Calculated properties

With ωB97M-V//ωB97X-D3(BJ), we obtain for dissociative electron attachment to gas-phase SbHCl2 yielding SbCl2⁻ + H (remark: not checked against measurements; a ground state's spin is unsure) a thermodynamic threshold energy at 0 K of 0.69 eV.
Calculations on the gas-phase dissociative ionization e⁻ + SiMe2Cl → SiMeCl + CH3⁺ + 2 e⁻ with CCSD(T)//ωB97X-D3(BJ) (remark: not checked against measurements) yield a thermodynamic threshold energy at 0 K of 12.16 eV.
Calculations on the gas-phase dissociative electron attachment e⁻ + C6H5F → Ph + F⁻ (parent molecule: fluorobenzene) with PBE0-D3(BJ)//ωB97X-D3(BJ) (remark: not checked against measurements) yield a thermodynamic threshold energy at 0 K of 2.15 eV.
With B2GP-PLYP-D3(BJ)//ωB97X-D3(BJ), we obtain for the gas-phase dissociative ionization e⁻ + Te(SiMe3)2 → Te(SiMe3)⁺ + SiMe3 + 2 e⁻ (remark: not checked against measurements) a thermodynamic threshold energy at 0 K of 10.87 eV.
Calculations on Cl⁻ formation from gaseous NClBr by electron-induced ion-pair dissociation, leaving NBr⁺ with r2SCAN-D4//ωB97X-D3(BJ) (remark: not checked against measurements) yield a thermodynamic threshold energy at 0 K of 9.16 eV.
Calculations on electron-impact ion-pair formation from gas-phase SiCl(NH2)2 yielding SiCl(NH2)⁺ and NH2⁻ with PBE0-D3(BJ)//ωB97X-D3(BJ) (remark: not checked against measurements) yield a thermodynamic threshold energy at 0 K of 10.88 eV.
Calculations on Cl⁻ formation from gaseous AsCl2(SH) by electron-induced ion-pair dissociation, leaving AsCl(SH)⁺ with PBE0-D3(BJ)//ωB97X-D3(BJ) (remark: not checked against measurements) yield a thermodynamic threshold energy at 0 K of 7.61 eV.
Calculations on the gas-phase ion-pair formation e⁻ + Al(NEtMe)3 → Al(NEtMe)2⁻ + NEtMe⁺ (rearranged) + e⁻ with r2SCAN-D4//ωB97X-D3(BJ) (remark: not checked against measurements) yield a thermodynamic threshold energy at 0 K of 7.89 eV.
Calculations on the dissociative attachment process e + AsOCl2 → O⁻ + AsCl2 in the gas phase with r2SCAN-D4//ωB97X-D3(BJ) (remark: not checked against measurements) yield a thermodynamic threshold energy at 0 K of 2.01 eV.
Calculations on the gas-phase dissociative ionization e⁻ + ZnH(OiPr) → ZnH⁺ + OiPr + 2 e⁻ with PBE0-D3(BJ)//ωB97X-D3(BJ) (remark: not checked against measurements) yield a thermodynamic threshold energy at 0 K of 11.52 eV.
With CCSD(T)//ωB97X-D3(BJ), we obtain for the gas-phase dissociative electron attachment e⁻ + SiEt2Cl → SiEt2⁻ + Cl (remark: not checked against measurements) a thermodynamic threshold energy at 0 K of 3.19 eV.
With ωB97M-V//ωB97X-D3(BJ), we obtain for the gas-phase dissociative ionization e⁻ + GeMe3(StBu) → GeMe3⁺ + StBu + 2 e⁻ (remark: not checked against measurements) a thermodynamic threshold energy at 0 K of 9.63 eV.
Calculations on the gas-phase dissociative ionization e⁻ + VO → V⁺ + O + 2 e⁻ with CCSD(T)//ωB97X-D3(BJ) (remark: not checked against measurements; a large triples correction) yield a thermodynamic threshold energy at 0 K of 13.35 eV.
Calculations on the gas-phase ion-pair formation e⁻ + SOBr2 → SBr2⁺ + O⁻ + e⁻ with PBE0-D3(BJ)//ωB97X-D3(BJ) (remark: not checked against measurements) yield a thermodynamic threshold energy at 0 K of 11.87 eV.
With B2GP-PLYP-D3(BJ)//ωB97X-D3(BJ), we obtain for the gas-phase ion-pair formation e⁻ + AlMe2(tBu) → AlMe2⁻ + tBu⁺ + e⁻ (remark: not checked against measurements) a thermodynamic threshold energy at 0 K of 8.81 eV.
Calculations on the dissociative attachment process e + WBr5 → Br⁻ + WBr4 in the gas phase with ωB97M-V//ωB97X-D3(BJ) (remark: not checked against measurements) yield a thermodynamic threshold energy at 0 K of -1.42 eV.